DFT results

amorphous HfO2 on amorphous Al2O3, O atom (bonded to 3 Hf at 2.08 to 2.27 Å; 2.4 Å from the defect's centre; 4.4 Å into the amorphous HfO2 from the interface) at an O vacancy (charge +2; 5.1 Å into the amorphous HfO2 from the interface) in a stack by PBEsol ΔSCF on HSE06 geometries (remark: atoms' shifts narrowly missed their lab check; one small model of the interface; includes a wider rearrangement of the stack) => core-level O 1s binding-energy shift (relative to the mean line inside the amorphous HfO2 without the defect) 0.29 eV, initial-state part of the O 1s shift (relative to the mean line inside the amorphous HfO2 without the defect) 0.41 eV, final-state (screening) part of the O 1s shift (relative to the mean line inside the amorphous HfO2 without the defect) -0.12 eV
amorphous In-Zn-O with In:Zn = 1:1, In atom (bonded to 4 O; to 5 O without the defect; 2.35 Å from the defect) at an O vacancy (charge +2; the missing O was bonded to 3 In and 1 Zn; nearest metals In at 2.0 Å, Zn at 2.2 Å, In at 2.4 Å, In at 2.5 Å and In at 3.5 Å) by HSE06 on r²SCAN geometries (remark: such values missed their lab check, which had only other elements; a learned potential made the glass) => quadrupole coupling C_Q of ¹¹⁵In -160 MHz
InGaZnO4 (R3m) with La on 11.1% of the Zn sites (1.4×10²¹ cm⁻³), crystal with Ga and Zn in separate layers, periodic array of neutral dopants, at the undoped r2SCAN lattice, no spin-orbit coupling by TASK on r²SCAN geometries (remark: the same calculation in HSE06 missed its lab check) => rise of the absorption edge (undoped host with as many electrons in rigid bands) 1.265 eV, optical effective mass (undoped host with as many electrons in rigid bands) 0.476 m_e, unscreened plasma energy (undoped host with as many electrons in rigid bands) 1.99 eV
amorphous Ga-Zn-O with Ga:Zn = 1:5, Ga atom (with a share of the trapped electrons; neighbours O at 1.86, 1.90 and 1.91 Å; nearest metal Zn at 2.40 Å; 1.45 Å from the defect) at an O vacancy (charge 0; the missing O was bonded to 1 Ga and 3 Zn; nearest metals Ga at 1.4 Å, Zn at 1.7 Å, Zn at 2.0 Å, Zn at 2.3 Å and Zn at 3.4 Å) by r2SCAN (remark: not checked against measurements; a learned potential made the glass; with the core hole its sign may differ) => initial-state Ga 1s binding-energy shift (relative to its element's mean in the defect-free film) -0.10 eV, initial-state Ga 1s binding-energy shift (relative to the same atom without the defect) 0.46 eV
the reaction AlH3(N(CH3)3)* → AlH3* + N(CH3)3* on Al-terminated RuAl(100) precovered with 2.5 acac per nm², 1.61 nm² cell, acac: acetylacetonate by rev-vdW-DF2 (remark: this method missed its lab check on clean surfaces' barriers; the barrier may be too high, as the path starts above the reactants' lowest state) => activation barrier from the adsorbed reactant 1.00 eV, energy of the transition state relative to the gas-phase reactant -0.75 eV
α-quartz SiO2 [P3221], Tc on Si's site, charge +1, spin 1, about C2 symmetry, nucleus: Tc with 4 O at 1.80 Å, part of the defect and with the most spin by PBEsol on HSE06 geometries (remark: transition-metal guests' couplings missed their lab check; the orbital term is left out, and may be large) => axial ⁹⁹Tc hyperfine coupling b (A∥ = a + 2b) -7.28 MHz
CH2CHCH2* dissociation to CH2CHCH* and H* on the Co/Si-terminated CoSi(100) surface with 13.7 preadsorbed Si atoms per nm², slab area 1.17 × 10⁻¹⁴ cm² per cell by rev-vdW-DF2 (remark: this method missed its lab check on clean surfaces' barriers; the surface itself rearranges; the layer rearranges into a higher form than its reference, and a lower one may exist) => energy of the transition state less that on the clean surface, both relative to the gas 0.40 eV
amorphous HfO2 film on amorphous In3GaZn2O8, O atom (bonded to 2 Hf at 2.08 to 2.10 Å and 1 In at 2.13 Å; 1.9 Å from the defect's centre; 0.9 Å into the amorphous HfO2 from the interface) at an O vacancy (charge +2; 0.7 Å into the amorphous In3GaZn2O8 from the interface) in a stack by r²SCAN ΔSCF on HSE06 geometries (remark: atoms' shifts narrowly missed their lab check; one small model of the interface) => core-level O 1s binding-energy shift (relative to the same atom without the defect) 0.71 eV
amorphous HfO2 film on amorphous InGa3Zn2O8, In atom (bonded to 3 O at 2.04 to 2.13 Å and 1 N at 2.31 Å; bonded to the added N; 5.9 Å into the amorphous InGa3Zn2O8 from the other interface) at an O vacancy with added N (charge +1; 6.7 Å into the amorphous InGa3Zn2O8 from the interface) in a stack by r²SCAN ΔSCF on HSE06 geometries (remark: atoms' shifts narrowly missed their lab check; one small model of the interface; includes a wider rearrangement of the stack) => core-level In 3d binding-energy shift (relative to the same atom without the defect) 0.07 eV
gas-phase oxidative addition NbHCp2 + H2O → NbH2Cp2(OH) by ωB97M-V//ωB97X-D3(BJ) => Eckart tunneling factor at the highest transition state (100 °C, singlet path) 3.4, Eckart tunneling factor at the highest transition state (200 °C, singlet path) 2.1, Eckart tunneling factor at the highest transition state (300 °C, singlet path) 1.6, Eckart tunneling factor at the highest transition state (400 °C, singlet path) 1.4
CH3CH2OH* → CH3CH2O* + H* step on iridium(111) carrying 2.5 preadsorbed N,N'-dimethylacetamidinate (Me-amd) ligands per nm², 1.61 nm² cell, Me-amd: N,N'-dimethylacetamidinate by harmonic transition-state theory on rev-vdW-DF2 (remark: this method missed its lab check on clean surfaces' barriers; any barrier to entering the layer is left out) => log10 of the reaction probability per collision from the gas (300 °C, if the layer doesn't block it) -2.0
the reaction SiBrI3* → SiI3* + Br* on Si-terminated C49-TiSi2(021) (axes a < c < b) by RPBE//rev-vdW-DF2 (remark: not checked against measurements; the surface itself rearranges; an adsorbate has partly split) => reaction energy (each species adsorbed separately) -0.79 eV
AlH2(iPr-amd) adsorbed on Al-terminated Ni2Al3(10-11), iPr-amd: N,N'-diisopropylacetamidinate by optB88-vdW//rev-vdW-DF2 (remark: the same calculation in rev-vdW-DF2 missed its lab check) => adsorption energy (negative if bound) -2.27 eV, formation energy (against Al(s), CH4(g), NH3(g) and H2(g)) 3.67 eV
O dangling bond (backed by one Al and one H) with added H near the interface of amorphous Al2O3 on monolayer WSe2, within non-crystalline Al2O3, 1.9 Å from interface no. 2 by r²SCAN+rVV10 (remark: one site in one model; this method missed its lab check) => O-H bond length (charge state 0) 1.019 Å, harmonic O-H stretch wavenumber (charge state 0) 2729 cm-1, harmonic O-D stretch wavenumber (charge state 0) 1987 cm-1, anharmonic O-D stretch wavenumber (charge state 0) 1711 cm-1
clean (110)-oriented GaAs surface, N atom (bonded to 2 C and Si; one of 2 alike) of intact adsorbed SiH(NMe2)3, surface coverage 0.74 nm⁻² by r²SCAN ΔSCF on r²SCAN+rVV10 geometries (remark: not checked against measurements) => core-level N 1s binding-energy shift (relative to N bonded to 2 C and Si in gaseous SiH(NMe2)3) 0.25 eV, initial-state part of the N 1s shift (relative to N bonded to 2 C and Si in gaseous SiH(NMe2)3) 1.51 eV, final-state (screening) part of the N 1s shift (relative to N bonded to 2 C and Si in gaseous SiH(NMe2)3) -1.26 eV
FeCl2(10-14), reaction Fe* + Cl* + Hhfac(g) → Fe(hfac)* + HCl(g) at a top Fe atom (originally bonded to 5 Cl), periodic surface cell, 1.50 nm² in area by r²SCAN+rVV10 (remark: not checked against measurements) => reaction energy of the ligand's uptake 0.20 eV
CaO [Fm-3m], (100) surface, 16.8 Å slab, relaxed in the 1×1 cell, cut between atomic planes 2.40 Å apart, with Ca and O outermost on both sides, for the O atom 0.02 Å below the outermost atom by r2SCAN => outward displacement from the bulk site -0.05 Å, lateral displacement from the bulk site 0.00 Å, Bader charge -1.54 e, shortest O-Ca distance 2.342 Å
clean (100)-oriented TiN surface, Si atom (bonded to 3 O and C, and to N of the surface) of intact adsorbed Si(nPr)(OMe)3, surface coverage 0.56 nm⁻² by r²SCAN ΔSCF on r²SCAN+rVV10 geometries (remark: not checked against measurements; the hole is probably overscreened in this small cell) => core-level Si 2p3/2 binding-energy shift (relative to Si bonded to 3 O and C in gaseous Si(nPr)(OMe)3, after adding the adsorbate-free surface's work function) -1.72 eV, final-state (screening) part of the Si 2p3/2 shift (relative to Si bonded to 3 O and C in gaseous Si(nPr)(OMe)3, after adding the adsorbate-free surface's work function) -2.39 eV
reaction Al(N(CH3)2)(CH3O)* → Al(N(CH3)2)* + CH3O* on Al-terminated D023-ZrAl3(110) by optB88-vdW//rev-vdW-DF2 (remark: this method puts whole depositions too far uphill) => reaction energy (each species adsorbed separately) 0.16 eV
aqueous conversion of [MoO3(C7H4O3)(H2O)]²⁻ (distorted octahedral, singlet, ligand bound by 1 carboxyl O and 1 phenolic O) to [MoO3(C7H4O3)]²⁻ (trigonal bipyramidal, singlet, ligand bound by 1 carboxyl O and 1 phenolic O), balanced by liquid water; ligand, in any protonation state: salicylate by LC-ωPBE-D3(BJ)/SMD//B3LYP-D4 with no outer waters (remark: not checked against measurements) => standard Gibbs energy change at 25 °C -14.9 kJ/mol
non-crystalline In–Ga–Zn oxide with [In]:[Ga]:[Zn] = 2:1:2, O atom (bonded to 2 In and 2 Ga; 2.47 Å from the defect) at an O vacancy with one H 3.5 Å away (charge -1; as H on metal; the missing O was bonded to 2 In and 1 Zn; the metals nearest to the vacant site are In at 1.6 Å, Zn at 1.7 Å, Zn at 1.8 Å, In at 3.6 Å and Zn at 4.0 Å) by HSE06 on r²SCAN geometries (remark: such values missed their lab check; a learned potential made the glass; metals trap two of the electrons, and in HSE06 such forms are almost never as stable as charge +1) => quadrupole coupling C_Q of ¹⁷O 3.11 MHz
IrSi [Pnma], Pt migration by the interstitial mechanism, axes b < a < c by r2SCAN => Bader charge of Pt (at the transition state) -1.12 e, magnetic moment of Pt (at the transition state) 0 μB, relaxation volume (at the transition state) 18.4 Å³, shortest Pt-Si distance (at the transition state) 2.24 Å, shortest Pt-Ir distance (at the transition state) 2.58 Å
Ru(0001), with a quarter layer of O in hcp hollows (2×2), C atom (in C2H5; bonded to 2 H and C, and to 2 Ru of the surface) of reacted ZnEt2 (split into C2H5Zn (on Ru) and C2H5 (on Ru)), coverage 0.57 per nm² by r²SCAN ΔSCF on r²SCAN+rVV10 geometries (remark: its lab check passed, but had no case like this; other products may be lower) => core-level C 1s binding energy (from the Fermi level, calibrated to one measured line) 283.75 eV
alpha-stannous oxide [P4/nmm], Au dopant on a Sn site (Au(Sn)) by DD-RSH-CAM + a hydrogenic model with r²SCAN's band mass (remark: an unsure finite-size correction; spin-orbit coupling matters here, and is left out; less sure for a partly filled d or f shell; the host's gap may be too wide; this method missed its lab check) => transition level below conduction band (0/-1) 0.45 eV
Si vacancy near the interface of SiO2 on the (11-20) face of 4H-SiC, 5.3 Å into the 4H-SiC from interface 1, at a site bonded to 4 C, Fermi level at the VBM of 4H-SiC, against Si by r2SCAN (remark: one site in one model; not checked against measurements) => formation energy (charge -1) 8.49 eV, formation energy (charge -2) 10.49 eV, formation energy (charge -3) 12.89 eV, formation energy (charge -4) 15.80 eV
cubic boron monoarsenide [F-43m], interstitial H (H(i)), spin magnetic moments of 1 and 0 μB in charge states 0 and -1, respectively, metastable in charge state 0 by HSE06 => mass-weighted displacement ΔQ between the charge states (0/-1) 1.95 amu^½ Å, largest displacement of an atom between the charge states (0/-1) 0.44 Å
the reactant complex of the gas-phase protolysis Ir(EtCp)(CO)2 + HCOOH → Ir(HCOO)(CO)2 + EtCpH, singlet; EtCpH: 1-ethylcyclopentadiene by PBE0-D3(BJ)//ωB97X-D3(BJ) (remark: not checked against measurements) => enthalpy at 298 K relative to the separated reactants -37.9 kJ/mol
Ta4N5 [I4/m] by r2SCAN => formation energy -1.24 eV/atom
rutile SnO2 [P42/mnm], Ta on Sn's site next to a vacancy of Sn, in its lowest form at each charge by HSE06 (remark: not checked against measurements) => change in formation energy at a hydrostatic volume change of -1.5% (charge -3, Fermi level at the valence band top) 142 meV, change in formation energy at a hydrostatic volume change of +1.5% (charge -3, Fermi level at the valence band top) -164 meV, change in formation energy at -2% biaxial strain in the (001) plane (charge -3, Fermi level at the valence band top) 335 meV, change in formation energy at +2% biaxial strain in the (001) plane (charge -3, Fermi level at the valence band top) -396 meV, change in formation energy at -1% strain under uniaxial stress along [100] in the most favourable orientation (charge -3, Fermi level at the valence band top) 43 meV, change in formation energy at +1% strain under uniaxial stress along [100] in the most favourable orientation (charge -3, Fermi level at the valence band top) -35 meV
bixbyite lanthanum(III) oxide, interstitial W (W(i)) by HSE06 (remark: a lower state may be missing; spin-orbit coupling matters here, and is left out; less sure for a partly filled d or f shell; r2SCAN misplaces the host's 4f levels; a charge may not be stable; the host's gap may be too narrow; this method missed its lab check) => transition level above valence band (+2/+1) 3.51 eV, transition level below conduction band (+2/+1) 1.43 eV
H at an O vacancy site in amorphous In Sn oxide with In and Sn in the atomic ratio 5:1 by HSE06 (remark: a learned potential made the glass; not checked against measurements; the RPA puts such levels lower in energy; some of its traps are shallow in r2SCAN, and may ionise in a larger cell; leaves out sites that trap nothing; at some sites another trap is over 1 eV lower) => standard deviation over sites of the transition level (+1/-1) 0.35 eV, standard deviation over sites of the transition level (+1/-1, after any downhill hop at each charge) 0.47 eV
Gd-doped antipolar orthorhombic Pbca HfO2 with 6.25% Gd on the cation sites and 1.56% charge-compensating O vacancies on the O sites, epitaxial constraint: polar phase (001), biaxial strain -3%, orientation of lowest energy for this phase, 1 SQS, Hf30Gd2O63 by HSE06 on r²SCAN+rVV10 geometries (remark: not checked against measurements; 4f levels left out) => highest filled level relative to the polar Pca21 film's (aligned at the anions) -0.18 eV, lowest empty level relative to the polar Pca21 film's (aligned at the anions) 0.45 eV